When a dilute Se solute in V2AlC MAX phase (P63/mmc) is calculated with r²SCAN, the solution energy of Se on the C site is 2.68 eV, the ΔH_sol(Se on C site) at saturation is 4.55 eV and the Se_C defect relaxation volume ΔV_rel is 13.9 Å^3.
We ran r²SCAN on an isolated Se solute atom in TiNb2C3 (C2/m, #12) and found that its solution energy of Se on the C site is 2.20 eV, its ΔH_sol(Se on C site) at saturation is 3.23 eV and its Se_C defect relaxation volume ΔV_rel is 14.3 Å^3.